Calculated properties

Within rev-vdW-DF2, the in-layer Pt interstitial defect in free-standing ML 1T-PtS2 (remark: the same atoms are lower as another defect; not checked against measurements) is found to have a formation energy of the neutral defect relative to bulk fcc Pt of 2.75 eV, an E^f(q = 0) at the Pt-rich limit of 2.75 eV and an E^f(q = 0) at the S-rich limit of 3.74 eV.
An O atom (bonded to 1 In and 2 Zn; 3.72 Å from the defect) at an O vacancy holding two H (charge 0; as two H on metals; the missing O was bonded to 2 In, 1 Ga and 1 Zn; nearest metals In at 2.1 Å, Zn at 2.2 Å, Ga at 2.3 Å, In at 2.6 Å and Zn at 3.0 Å) in amorphous InGaZnO4 (a-InGaZnO4) was studied in DFT-r2SCAN (remark: such values missed their lab check; a learned potential made the glass), where its ¹⁷O QCC (C_Q) equals 2.96 MHz and its ηQ equals 0.50.
Within optB86b-vdW, monolayer SnS2 on a polar monolayer of CuInP2Se6 (√3×√3 on 1×1 cells, rotated by 30°, the polar layer strained to fit, the polar layer's dipole towards SnS2, which lies on its side with the Cu) (remark: not checked against measurements) is found to have an interlayer binding energy Eb of 21.56 meV/Å^2, an interlayer distance between facing atomic planes of 3.060 Å and an electrostatic potential step ΔV (upper minus lower vacuum) of 0.049 V.
An In atom (bonded to 6 O; 3.46 Å from the defect) at interstitial H (charge -1; as a hydroxyl; nearest metals In at 2.6 Å, In at 2.6 Å, In at 3.2 Å, Ga at 3.2 Å and In at 3.3 Å) in amorphous In-Ga oxide (In:Ga = 3:1) was studied in LAK on r2SCAN geometries (remark: such values missed their lab check, which had only other elements; a learned potential made the glass; it may ionize in a larger cell; metals trap two of the electrons, and in HSE06 such forms are almost never as stable as charge +1), where its indium-115 quadrupolar coupling C_Q equals -194 MHz.
the gas-phase ion-pair formation e⁻ + TaCl4(OSiMe3) → TaCl3(OSiMe3)⁺ + Cl⁻ + e⁻ was studied in r2SCAN-D4//ωB97X-D3(BJ) (remark: not checked against measurements), where its thermodynamic threshold energy at 0 K equals 6.54 eV.
Within optB88-vdW//r2SCAN+rVV10, bis(ethylcyclopentadienyl)ruthenium adsorbed on a full inhibitor layer of butanethiol (bound by BuSH + OH* → C4H9S* + H2O; 2.7 per nm²) on amorphous TiO2 with 4.1 OH per nm² (1.46 nm² cell) (remark: not checked against measurements; one patch of a glass that a learned potential made) is found to have a molecular E_ads, negative for exothermic adsorption of -1.15 eV.
A C atom (in a molecule with no bond to the surface; bonded to H, C and N; one of 2 alike) of intact adsorbed imidazole on SiO2(101) (α-cristobalite, single SiOH: 4.9 nm⁻²) (0.61 nm⁻² coverage) was studied in r2SCAN ΔSCF on r2SCAN+rVV10 geometries (remark: its lab check passed, but had no case like this), where its EB(C 1s) (adsorbate-free surface E_vac = 0, calibrated to one experimental line) equals 290.79 eV.
Within HSE06 on r2SCAN geometries, an O atom (bonded to 3 In; 3.57 Å from the defect) at an O vacancy (charge 0; the missing O was bonded to 1 In and 2 Ga; nearest metals Ga at 1.5 Å, Ga at 1.5 Å, In at 2.3 Å, Ga at 2.7 Å and Ga at 3.5 Å) in a-In–Ga–Zn–O with cation ratio In:Ga:Zn = 2:3:1 (remark: such values missed their lab check; a learned potential made the glass) is found to have a ¹⁷O QCC (C_Q) of 3.63 MHz.